First-principles data

Q: What does hybrid DFT (HSE06) give for Pt in place of Ni at the interface of NiSi(001) on Si(001) (1.12×10¹⁴ per cm²) (remark: the contact is strongly strained; an idealized interface; the same calculation in r2SCAN failed its lab check)?
A: The segregation energy from bulk NiSi is -0.28 eV.

Q: What does r2SCAN+rVV10 give for Hf3Si2(100) on a CuAlS2(101) substrate (remark: this method failed a lab check: work of separation)?
A: The ideal work of separation (W_sep) is 2.33 J/m^2.

Task: estimate the r2SCAN+rVV10 result for an Ag(001) coating on FeSi-structured CoSi(110).
Answer: separation work 2.12 J/m^2, metal–substrate work of adhesion Wa (not exceeding 2σ_metal) 2.12 J/m^2, angle of contact 51 deg and equilibrium interfacial distance d0 1.74 angstrom

Task: estimate the r2SCAN+rVV10 with HSE06 band edges result for Fm-3m GeTe(100) on Fm-3m NaCl(100).
Answer: Ev(GeTe) - Ev(NaCl) 3.26 eV and Ec(GeTe) - Ec(NaCl) -3.14 eV